First-principles data

- Zn3V2O8 (space group P4332): r²SCAN density 4.91 g cm⁻³, cohesive energy E_c 4.94 eV/atom [measured: Zn3V2O8 (Cmce): density 5000 kg/m³]
- CdCl2 (space group P42/mnm): r2SCAN+rVV10 density 4.07 g cm⁻³, formation energy ΔE_cp relative to the most competing phases 24 meV per atom, cohesive energy E_c 2.72 eV/atom [measured: CdCl2 (R-3m): cohesive energy 2.53 eV per atom; CdCl2 (hexagonal, R-3m): density 4.05 g/cm³]